Calculated properties

L12 trinickel silicide, -1.6% [110] uniaxial strain; PBEsol (remark: doubtful); resistivity at 300 K 33.6 μΩ cm [experimental value: unstrained Ni3Si (Pm-3m): resistivity 93 μΩ cm (293 K)]
cubic NbTiMo2 in Fm-3m, No. 225; PBEsol; resistivity at 300 K 11.5 μΩ cm
bcc elemental tantalum; PBEsol; resistivity at 300 K 12.4 μΩ cm [experimental value: resistivity 13.5 μΩ cm (body-centered cubic, 293 K)]
fcc La in Fm-3m, +1% biaxial strain in the (001) plane; PBEsol (remark: doubtful); resistivity at 300 K 92.2 μΩ cm [experimental value: unstrained La (fcc, Fm-3m): resistivity 65 μΩ cm (273.15 K, ideal resistivity, impurity part subtracted)]